[r²SCAN] Dy2O3 (No. 206), Ni(i) defect (remark: a lower state may be missing; 4f moments left out): Ni site-projected magnetic moment inside the PAW augmentation sphere, defect charge +2 = 1.52 μB, Ni site-projected magnetic moment inside the PAW augmentation sphere, defect charge +1 = 0.87 μB